PBEsol on HSE06 geometries predicts that a Tc atom occupying an In lattice site (Tc(In)) in bixbyite indium oxide (Ia3̄, cubic) (charge +3, spin 1/2, on the In site with 6 O at a mean 2.19 Å, about C2 symmetry, nucleus: In with 6 O at 2.10 to 2.39 Å, 3.92 Å from the atom with the most spin, mean of 2 alike) (remark: the sign means little, as η is near 1) has an e²Qq/h of ¹¹⁵In of -169 MHz.